First-principles data

the aqueous cleavage of the In-As bond of InCl2(H2O)-AsH2 (a cluster model of InAs) by HBr, 3 further explicit waters, etchant at 1 mol/L, its parts already together, a path on which the metal first binds the new group; ωB97M-V/SMD//B3LYP-D4 (remark: this method missed its lab check; the metal has fewer neighbors than in many solids, so may react far more easily than its film; the metal may hold too few waters; ωB97M-V's barriers on metals are below measured ones); gas-phase electronic energy term in the Gibbs free energy barrier ΔG‡ at 25 °C: 61.3 kJ mol⁻¹; continuum solvation contribution to the Gibbs energy of activation at 25 °C: -0.1 kJ mol⁻¹; vibrational zero-point term in the activation Gibbs energy at T = 25 °C: -11.7 kJ mol⁻¹; thermal enthalpy contribution to ΔG‡ at 25 °C: -1.4 kJ mol⁻¹; entropic contribution (−TΔS‡) to the Gibbs free energy of activation at 25 °C: 2.6 kJ mol⁻¹
diamond cubic Si (Fd-3m), C on Si's site next to N on Si's site, in its lowest form at each charge; HSE06; relaxation volume ΔV_rel of the 0 charge state: -35.5 Å^3; rate of change of formation energy with (001) in-plane biaxial tensile strain at charge 0: 273 meV/%; strain derivative of the defect formation energy for uniaxial stress along [110] (tensile strain positive), charge state 0, minimum over defect orientations: 30 meV/%; highest slope of formation energy vs. tensile strain among defect orientations, uniaxial stress along [110], charge 0: 226 meV/%
monoclinic HfO2(010) between Mo(110) electrodes, model's 2 Mo atoms bonded to eight Mo and one O in the electrode in a stack; PBEsol on r2SCAN geometries (remark: atoms' shifts narrowly missed their lab check; one small model of the interface); mean initial-state Mo 3d binding energy shift relative to the electrode-interior average: -0.10 eV; minimum initial-state ΔEB(Mo 3d) relative to the mean EB inside the electrode: -0.15 eV; maximum initial-state ΔEB(Mo 3d) relative to the mean EB inside the electrode: -0.05 eV
otherwise clean InP(001)-2×4 with mixed dimers, reaction CH3* + H* → CH4(g) (recombinative desorption) at the two atoms of one dimer (In-CH3 and P-H), 2.77 nm² cell; HSE06-D3(BJ)//r2SCAN+rVV10 (remark: r2SCAN+rVV10 missed its lab check on barriers); activation energy: 1.62 eV; reverse activation energy from the adsorbed products: 1.83 eV
HfZrO4 (Pc), vacancy-silicon pair (v_O–Si_Hf), ordered alloy, lowest-energy configuration for each charge state; HSE06 (remark: the supercell may bias an open shell's anisotropy; not checked against measurements); (0/-1) charge transition level above the VBM at -1.5% hydrostatic volume change: 4.717 eV; (0/-1) charge transition level above the VBM at +1.5% hydrostatic volume change: 4.812 eV; (0/-1) charge transition level above the VBM at -2% biaxial strain in the (001) plane: 4.714 eV; (0/-1) charge transition level above the VBM at +2% biaxial strain in the (001) plane: 4.765 eV; Fermi level above EV at which the stable charge state changes between 0 and -1, at -1% strain under uniaxial stress along [100]: 4.701 eV; Fermi level above EV at which the stable charge state changes between 0 and -1, at +1% strain under uniaxial stress along [100]: 4.823 eV
Ir(CH2CHCHCH2)/Ir(111); RPBE//rev-vdW-DF2 (remark: the same calculation in rev-vdW-DF2 missed its lab check); formation energy relative to Ir(s), CH4(g) and H2(g): 4.73 eV
monolayer MoS2 with 11.5 S per nm² replaced by O, 1.40 nm² surface cell; r2SCAN+rVV10; mean QTAIM (Bader) atomic charge in the starting surface, surface Mo subsequently bonded to 3 added O: 1.33 e; mean QTAIM (Bader) atomic charge of surface Mo in the modified surface, 3 added O attached: 1.68 e; average initial length of the Mo–S back bonds left unbroken by the modification, for surface Mo atoms that bond to 3 added O: 2.403 Å; post-modification average Mo–S back-bond distance (unbroken bonds) at surface Mo sites with 3 added O: 2.413 Å
gaseous IrMe2, name: dimethyliridium; ωB97X-D3(BJ); zero-point energy correction: 1.934 eV